## zircon-type ZrSiO$_4$, potassium replacing silicon
DD-RSH-CAM results
remark: the carriers may be the host's own; a charge may not be stable
highest stable charge state: 3 e

## gamma-InSe (R3m, rhombohedral), platinum in an interstitial position
r2SCAN+rVV10 with HSE06 band edges results
remark: a lower state may be missing; a charge may not be stable
highest stable charge state: 1 e
lowest thermodynamically stable charge state: 0.00 e

## MgZnSe2 (P-4m2), Y on Mg's site, an ordered alloy
HSE06 hybrid DFT results
remark: this method missed its lab check
highest stable charge state: 1 e
lowest thermodynamically stable charge state: 0.00 e

## rhombohedral BaTiO$_3$ (R3m, rhombohedral), gadolinium replacing titanium
DD-RSH-CAM results
remark: this method missed its lab check
highest stable charge state: 1 e
lowest thermodynamically stable charge state: -1 e

## GaAlSb2 (P-4m2), Bi on Al's site, an ordered alloy
DD-RSH-CAM results
remark: a charge may not be stable
highest stable charge state: 2 e

## alpha-GeSe (Pnma, orthorhombic), bismuth replacing selenium
DD-RSH-CAM results
remark: a charge may not be stable; a further charge may be stable; this method missed its lab check
highest stable charge state: 1 e

## cubic BAs (F-43m), Cd on B's site
r2SCAN with HSE06 band edges results
remark: a further charge may be stable; this method missed its lab check
highest stable charge state: 0.00 e
lowest thermodynamically stable charge state: -1 e

## GaAl3P4 (P-43m), Si on Al's site, an ordered alloy
HSE06 hybrid DFT results
remark: this method missed its lab check
highest stable charge state: 1 e
lowest thermodynamically stable charge state: 0.00 e

## BiSbTe$_3$ (P2/m, monoclinic), cadmium replacing antimony, ordered alloy
HSE06 hybrid DFT results
remark: this method missed its lab check
highest stable charge state: 0.00 e
lowest thermodynamically stable charge state: -1 e

## rhombohedral LiNbO$_3$ (R3c, rhombohedral), potassium replacing lithium
DD-RSH-CAM results
remark: the carriers may be the host's own; a charge may not be stable; a further charge may be stable
highest stable charge state: 4 e

## ScAl7N8 (Cm), Bi on Al's site, an ordered alloy, on the 2a site with 4 N neighbours at a mean 1.91 Å
HSE06 hybrid DFT results
highest stable charge state: 2 e
lowest thermodynamically stable charge state: -2 e

## Ge4SeS3 (P-1), interstitial C, an ordered alloy
DD-RSH-CAM results
remark: a lower state may be missing; a further charge may be stable; this method missed its lab check
highest stable charge state: 2 e
lowest thermodynamically stable charge state: -2 e